{"formula": "low-density amorphous structure of InGaZnO4 at 5.53 grams per cubic centimetre", "case": "O atom (neighbours Ga at 1.87 Å (which has 5 O), Zn at 1.92 Å (5 O), Ga at 1.93 Å (5 O)), defect-free, melt-quenched sample 2, broadened by 1 eV, energy scale aligned to the experimental peak of ZnO", "xc": "LAK with a full core hole on r²SCAN geometries", "remark": "such values missed their lab check; a learned potential made the glass", "onset of the O K-edge absorption (where the cross-section reaches 0.25 Mb) [eV]": 532.31, "centroid of the O K-edge absorption (over 528 to 548 eV) [eV]": 538.67, "peak energy of the O K-edge absorption (1st of 3 peaks) [eV]": 534.5, "peak energy of the O K-edge absorption (2nd of 3 peaks) [eV]": 538.0, "peak energy of the O K-edge absorption (3rd of 3 peaks) [eV]": 545.6}